| Compound | Space group | Case | Method | Result |
|---|---|---|---|---|
| In3Ga2As4Sb | R3m | (11-20) surface, 4.2 Å film | r2SCAN | VBM depth below vacuum 5.36 eV |
| intermetallic Ba₂SrCa | P4mm | - | PBEsol | N(E) within ~0.4 eV of E_F 1.374 states/eV per atom |